Task: estimate the rev-vdW-DF2 result for the reaction Ru(C6H6)(tmm)* → Ru(CH2C(CH)CH2)(C6H6)* + H* on Ru(0001) precovered with 12.6 O per nm² (1.59 nm² cell, tmm: trimethylenemethane) (remark: the barrier may be too low, as DFT didn't follow the whole path).
Answer: C-H distance in the transition state (breaking bond) 1.51 Å, magnitude of the transition state's imaginary frequency (rigid slab) 574 cm-1, net Bader charge on the adsorbate in the transition state 0.39 e and zero-point correction to the forward barrier -0.20 eV

Q: What does rev-vdW-DF2 give for dissociation of adsorbed cyclo[C(CH)CHCHCHCHCH] into cyclo[C(C)CHCHCHCHCH]* and H* on Mo(110)?
A: The C-H distance in the transition state (breaking bond) is 1.65 Å, the magnitude of the transition state's imaginary frequency (rigid slab) is 999 cm-1, the net Bader charge on the adsorbate in the transition state is -1.82 e and the zero-point correction to the forward barrier is -0.12 eV.

Task: estimate the rev-vdW-DF2 result for the elementary step CH4* → CH3* + H* on CH-covered Ir(111) with 7.8 preadsorbed CH per nm² (1.03 nm² cell).
Answer: C-H distance in the transition state (breaking bond) 1.52 Å, magnitude of the transition state's imaginary frequency (rigid slab) 882 cm-1, net Bader charge on the adsorbate in the transition state 0.01 e and zero-point correction to the forward barrier -0.10 eV